DFT results

hydroxylated (-111)-oriented monoclinic HfO2 surface with 2.3 × 10¹⁴ terminal and 2.3 × 10¹⁴ bridging OH per cm², band of the symmetric Mo-O stretch of O bonded to Hf and Mo (one mode per cell) at the reacting site before the step O-H* + O-MoO2Cl* → (O)2MoO2* + HCl (earlier: MoO2Cl2 binds at O-H and loses Cl as HCl), 1.3 nm² cell
functional: rev-vdW-DF2
remark: not checked against measurements; other bonds also changed, which the equation doesn't show
infrared intensity per cell for polarization perpendicular to the surface: 24 km/mol

reaction Hf(CH3)2Cp2* → Hf(CH3)Cp2* + CH3* on Hf/N-terminated HfN(100)
functional: r²SCAN+rVV10//rev-vdW-DF2
remark: the same calculation in rev-vdW-DF2 missed its lab check
transition-state energy referenced to the vapor-phase reactant: -0.73 eV

tetragonal TiTaN2 (I4_1/amd), Bi–vacancy pair moving on the N sublattice, an ordered alloy
functional: r²SCAN
remark: not checked against measurements
Eb(solute–vacancy), with Eb > 0 for attraction: 0.57 eV

initially bare cubic TaN(100) with 1.3 N per nm² removed and 2 O put in place of each, removal of one surface atom as NO(g), 0.77 nm² cell
functional: r²SCAN+rVV10
remark: not checked against measurements; a rebuilt layer, which a real surface needn't reach; an upper bound; r2SCAN+rVV10's magnetism here may be an artefact; the starting surface has a lower form
energy of removal at the most favourable site found, using surface ligands where any are needed: 9.20 eV